Computed values

## CO adsorbed on Mo(110) precovered with 7.1 CO per nm², 1.12 nm² cell
rev-vdW-DF2 results
d(C_ads–Mo_surf), shortest: 2.06 Å
C–O bond distance in the adsorbate: 1.19 Å